Compound	Space group	Case	Theory	Remark	Result	measured
cubic Cs3RbH4	Pm-3m, #221	-	PBE	-	harmonic average of the effective mass of holes over crystal directions 0.650 m₀	-
orthorhombic WMoTe4	Pmma, #51	nanosheet, 3 layers	vdW-DF	-	VBM depth below vacuum 4.8 eV	-
monoclinic InSb3Te6	Cm, #8	nanosheet, 2 layers	PBE+D3(BJ)	-	average nearest-neighbor distance 2.992 Å; vertical distance between the top and bottom atoms 17.31 Å; average interlayer spacing 9.965 Å	-
hcp Ni(11-20) surface	-	6.2 Å film	PBE	-	vacuum work function 4.5 eV	Ni (Fm-3m): work function 5.22 eV
trigonal TaNbC(11-20) surface	P3m1, #156	7.8 Å film	PBE	-	surface energy per unit area 3.2 J/m^2	-
Sr2CuO3	Immm	neutral O vacancy (next to 1 Cu), 30-atom cell	PBE	-	largest host-atom relaxation distance 0.210 Å	-
CuPt-type Ga2AsSb(11-20) surface	-	8.5 Å film	PBE	-	surface energy per unit area 0.4 J/m^2	-
hexagonal YAgO2	P63/mmc, #194	cadmium on the silver site, under +1.2% of biaxial strain in the (0001) plane (on the ordered crystal's own axes), 1 in 8	PBE	-	total magnetic moment per cell 0.939 μB; maximum site-projected spin moment 0.160 μB	-
tetragonal ScTaFeCo(1 1 0) surface	P4mm, #99	4.3 Å film	r²SCAN	-	magnetic moment 0.4 μ_B/atom	-
WZ GaAs(10-10) surface	-	10.4 Å film	SevenNet-l3i5 (machine-learned potential)	-	surface energy per unit area 0.5 J/m^2	GaAs (zinc-blende, F-43m): surface energy 0.86 J/m² ((110) face)
B31 NiSi(0 0 1) surface	-	11.3 Å film	PBEsol	doubtful: it includes the strain energy of another functional's geometry	surface energy per unit area 2.1 J/m^2	-
Ti2AlN MAX phase	-	neutral hydrogen interstitial, 32-atom cell	PBEsol	-	density of states within about 0.4 eV of the Fermi energy 0.438 states/eV per atom	-
Cu3Al	P21/m	-	r2SCAN+D4	-	density of states within about 0.4 eV of the Fermi energy 0.262 states/eV per atom	-
SiSn	P3m1	-	PBE	doubtful: it includes the strain energy of another functional's geometry	enthalpy of formation 0.2 eV per atom	-
orthorhombic WMoSe4	Pmmn, #59	nanosheet, 5 layers	PBE+D3(BJ)	-	average nearest-neighbor distance 2.530 Å; vertical distance between the top and bottom atoms 28.93 Å; average interlayer spacing 6.393 Å	-
α-Bi2Pd(0 0 1) surface	-	5.6 Å film	PBE	-	density of states within about 0.2 eV of the Fermi energy 0.555 states/eV per atom	-
wurtzite SiC(10-10) surface	-	13.3 Å film, hydrogen-capped	r²SCAN	-	E_vac − E_CBM 2.1 eV	-
rhombohedral TlIn	R-3m, #166	-	WC	-	density of states within about 0.4 eV of the Fermi energy 0.504 states/eV per atom	-
monoclinic Hf2ZrS4Te2	C2/m, #12	nanosheet, 1 layer	PBE+D3(BJ)	-	enthalpy of formation -1.3 eV per atom	-
AlGa3N4	P-43m	B substituting for Al, 1 in 4	r²SCAN	-	unit-cell parameter a 4.424 Å; average nearest-neighbor distance at the 4-coordinate dopant site 1.653 Å; relative change in volume per atom -3.123 %	-
B1 YN(0 0 1) surface	-	12.1 Å film	r²SCAN	-	VBM depth below vacuum 3.3 eV	-
hexagonal BaSi2(11-20) surface	P6/mmm, #191	12.3 Å film	PBE+D3(BJ)	-	density of states within about 0.2 eV of the Fermi energy 0.312 states/eV per atom	-
hexagonal TaCr2	P63/mmc, #194	-	PBEsol	-	enthalpy of formation -0.1 eV per atom	TaCr2 (phase not stated): formation enthalpy -27 kJ/mol
monoclinic K2NiAs2	C2/c, #15	-	PBE	-	unit-cell parameter a 6.626 Å; unit-cell parameter b 14.13 Å; unit cell dimension c 5.786 Å	-